Simulation summary

Calculations on a Sb_Sn center in Rh7Sn (space group Fm-3m) (1 in 4) with DFT-r2SCAN yield a substitution energy E_sub of 0.1 eV.
With PET-OMat-S (machine-learned potential), we obtain for a Pd_Cu center in Ti3Ru2Cu (space group P4/mmm) (1 in 4) a substitution energy E_sub of -0.9 eV.
Calculations on a HfTa2NbC4(11-20) slab (space group R3m) (6.3 Å film) with DFT-HSE06 yield an average DOS within approximately ±0.2 eV of the Fermi level of 0.298 states/eV per atom.
Calculations on HfPtNiZn (space group I-4m2) with DFT-r2SCAN yield an average DOS within approximately ±0.4 eV of the Fermi level of 0.440 states/eV per atom.
Calculations on Cu2CdGeSSe3 (space group Cm) with DFT-r2SCAN yield a cell volume per atom of 22 Å³ per atom.
With r²SCAN+D3(BJ)-ATM, we obtain for a neutral In_Al center (next to 4 Sb) in In2AlPSb2 (space group P3m1) (48-atom cell) a calculated HOMO-LUMO energy gap ΔEHL of 0.000 eV.
With DFT-HSE06, we obtain for a neutral Ag_Au center in SrAu3Ag2 (space group P6/mmm) (36-atom cell, from the pure elements) (remark: doubtful: it includes the strain energy of another functional's geometry) an E_form of 0.3 eV.
With DFT-r2SCAN, we obtain for a (010) surface slab of Ag2PdF4 (about 9 Å thick (on the ordered crystal's own axes), with H for the outermost F) an ionisation energy of 5.8 eV.
With DFT-r2SCAN, we obtain for a BaPt(11-20) slab (space group P6_3/mmc) (10.0 Å film) a work function of 2.3 eV.
With r²SCAN+D3(BJ)-ATM, we obtain for Cs substituting for Ba in BaTiO3 (space group P21/m) (1 in 6) a total spin magnetic moment of the cell of 1 μB and a maximum site-projected spin moment of 0.466 μB.
With BEEF-vdW, we obtain for a Cu_Ge center in γ-magnesium orthogermanate (1 in 8) a total spin magnetic moment of the cell of 3 μB and a maximum site-projected spin moment of 0.993 μB.
Calculations on a neutral V_Ba center (6-fold site) in Ba2SiS4 (barium orthothiosilicate) (space group Ama2) (28-atom cell, from the pure elements) with DFT-PBEsol yield an E_form of 6.9 eV.
Calculations on Hg3PbTe4 (space group Pm-3m) with PET-OMat-S (machine-learned potential) yield a formation energy per atom of -0.1 eV atom⁻¹.
Calculations on a N_P center (site 1 of 2) in Ga7P6As (space group R3) (1 in 12) with DFT-HSE06 yield a calculated largest Eg near the Fermi energy of 1.846 eV and a calculated HOMO-LUMO energy gap ΔEHL of 1.846 eV.
With r²SCAN+SOC, we obtain for a neutral V_Ge center in Ti6GeSi2 (space group P31m) (54-atom cell) an average DOS within approximately ±0.4 eV of the Fermi level of 0.684 states/eV per atom.
With r²SCAN+D3(BJ), we obtain for a Ti2Pd2GaBi(110) slab (space group I-42d) (8.6 Å film) (remark: doubtful: the gap is so narrow that the bands may be crossed or inverted) a calculated VBM–CBM gap of 0.1 eV.